First-principles data

| Crystal | Symmetry | Functional | Volume [Å³ per atom] |
|---|---|---|---|
| ScInGa2Al4P8 | Pm | r2SCAN | 21.7 |
| WMoS3Se | Pm | PET-OMat-S+D3(BJ) (machine-learned potential) | 18.1 |